Formula	Space group	Case	Theory	Remark	Result
monoclinic Li2IrO3	C2/c, no. 15	-	r²SCAN	-	average Li Bader charge 0.90 e; average Ir Bader charge 1.64 e; average O Bader charge -1.15 e
orthorhombic RbTl2VCl5	Immm, no. 71	-	r²SCAN + SOC	-	magnetocrystalline anisotropy K 0.0046 MJ/m³; magnetic anisotropy ΔE 0.0075 meV per magnetic atom
tetragonal Ba2Ca4Ni	I4/mmm, no. 139	-	r²SCAN	-	electric field gradient V_zz at Ba -0.12 ×10²¹ V/m²; Ba quadrupolar asymmetry parameter η_Q 0.00; Ba quadrupolar coupling constant C_Q (absolute value) 0.681 MHz; highest NQR transition frequency for Ba 0.340 MHz
hexagonal La3Au2In3	P-62m, no. 189	-	r²SCAN	-	Au quadrupolar coupling constant C_Q (absolute value) 275 MHz; highest NQR transition frequency for Au 137 MHz
baddeleyite (ZrO2)	-	pair made of nitrogen replacing oxygen and strontium replacing zirconium (N_O–Sr_Zr)	r²SCAN	-	metastable (+3/+4) charge transition level above the VBM -0.31 eV; metastable (+1/+2) charge transition level above the VBM 1.26 eV; metastable (−2/−1) charge transition level above the VBM 1.91 eV; metastable (−3/−2) charge transition level above the VBM 1.69 eV
orthorhombic Cd4OS3	Pmn2_1, no. 31	-	HSE06 + SOC	-	thermoelectric power of the undoped crystal at 900 K -796 μV K⁻¹
LiLaGe2	Pnma	electrons	HSE06 + SOC	-	Seebeck coefficient (1e+20 cm⁻³ doping, 900 K) -1 μV K⁻¹
tetragonal ScMn2Al4	I4/mmm, no. 139	-	r²SCAN + SOC	-	μ_orb of Mn (spins ∥ [1 −1 0]) 0.017 μ_B; μ_orb of Mn (spins ∥ [110]) 0.015 μ_B
orthorhombic Ba2OSe	Pmn2_1, no. 31	fluorine replacing selenium (F_Se), in the growth that favours it most	r²SCAN+rVV10 with HSE06 band edges	further charges may be stable	E_f(q = 0, E_F = E_VBM) 0.53 eV
monoclinic Ca4IrPd	C2/c, no. 15	-	r²SCAN	-	electric field gradient V_zz at Ir -32.1 ×10²¹ V/m²; Ir quadrupolar asymmetry parameter η_Q 0.23; Ir quadrupolar coupling constant C_Q (absolute value) 633 MHz; highest NQR transition frequency for Ir 319 MHz
monoclinic Rb2Au2Sn	C2/c, no. 15	-	r²SCAN	-	Au quadrupolar coupling constant C_Q (absolute value) 399 MHz; highest NQR transition frequency for Au 203 MHz
YbOsB2	Pnma	189Os Mössbauer spectrum	r²SCAN	-	Os quadrupole interaction eQV_zz 14.85 mm/s; electric field gradient V_zz at Os 20.9 ×10²¹ V/m²; Os quadrupolar asymmetry parameter η_Q 0.59
monoclinic Na3ScCr2S6	C2/m, no. 12	-	r²SCAN + SOC	-	Cr orbital magnetic moment (spin quantization axis along b) -0.017 μ_B; μ_orb of Cr (spins ∥ a) -0.017 μ_B
monoclinic AgReCl6	C2/m, no. 12	-	r²SCAN+rVV10	-	net spin moment 0.00 μB per atom
monoclinic Mg4IrBi	C2/c, no. 15	-	r²SCAN	-	electric field gradient V_zz at Ir -43.4 ×10²¹ V/m²; Ir quadrupolar asymmetry parameter η_Q 0.08; Ir quadrupolar coupling constant C_Q (absolute value) 856 MHz; highest NQR transition frequency for Ir 428 MHz
hexagonal antiperovskite Ba3SbN	P6_3/mmc, no. 194	nitrogen vacancy (V_N)	r²SCAN+rVV10 with HSE06 band edges	further charges may be stable	zero-phonon line for electron capture in charge state +3 1.13 eV; lattice relaxation energy for electron capture by the +3 charge state 0.41 eV; mean phonon energy of the q → q − 1 electron-capture transition with q = +3 23 meV; lower bound on the Huang–Rhys factor S for electron capture in charge state +3 17.7; classical energy barrier to non-radiative electron capture by the defect in charge state +3 0.32 eV; vertical emission energy for radiative electron capture by the +3 state 0.72 eV
monoclinic Ca4Nb2O9	P2_1/c, no. 14	oxygen self-interstitial (O_i)	r²SCAN with HSE06 band edges	further charges may be stable	zero-phonon line for electron capture in charge state -1 2.48 eV; lattice relaxation energy for electron capture by the -1 charge state 1.74 eV; mean phonon energy of the q → q − 1 electron-capture transition with q = -1 69 meV; lower bound on the Huang–Rhys factor S for electron capture in charge state -1 25.2; classical energy barrier to non-radiative electron capture by the defect in charge state -1 0.08 eV
tetragonal ordered MgTe0.5S0.5	I-42d, no. 122	n-type carriers	HSE06 + SOC	-	(S²σ/τ)_max at T = 300 K 6.5 ×10¹⁰ W/(m K² s); (S²σ/τ)_max at T = 600 K 22 ×10¹⁰ W/(m K² s); (S²σ/τ)_max at T = 900 K 41 ×10¹⁰ W/(m K² s)
monoclinic Sc4AuPSe2	P2/m, no. 10	197Au Mössbauer resonance	r²SCAN	-	Au Mössbauer ΔE_Q -1.76 mm/s; electric field gradient V_zz at Au -14.5 ×10²¹ V/m²; Au quadrupolar asymmetry parameter η_Q 0.96
monoclinic MgFeCo2C	C2/m, no. 12	-	r²SCAN + SOC	-	magnetocrystalline anisotropy K 0.36 MJ/m³; magnetic anisotropy ΔE 0.042 meV per magnetic atom
rhombohedral Ra2EuBiO6	R-3, no. 148	-	r²SCAN	-	V/N 16.8 Å^3/atom
cubic MnN	F-43m, no. 216	-	r²SCAN + SOC	-	magnetocrystalline anisotropy K -0.46 MJ/m³; magnetic anisotropy ΔE -0.063 meV per magnetic atom
rhombohedral Au3InGa7	R-3c, no. 167	-	r²SCAN	-	electric field gradient V_zz at Au 14.1 ×10²¹ V/m²; Au quadrupolar asymmetry parameter η_Q 0.69; Au quadrupolar coupling constant C_Q (absolute value) 186 MHz; highest NQR transition frequency for Au 99.9 MHz
monoclinic Y2Pt2Ga	C2/c, no. 15	-	r²SCAN	-	electric field gradient V_zz at Pt 32.6 ×10²¹ V/m²; Pt quadrupolar asymmetry parameter η_Q 0.47